Q: What does PET-OMAD-S (machine-learned potential) give for cubic SnInNb6 [#200] (remark: doubtful: the cell and its end members may not have kept one structure)?
A: The energy of mixing from Nb3Sn and Nb3In in the Pm-3n structure is 1.565 meV/atom.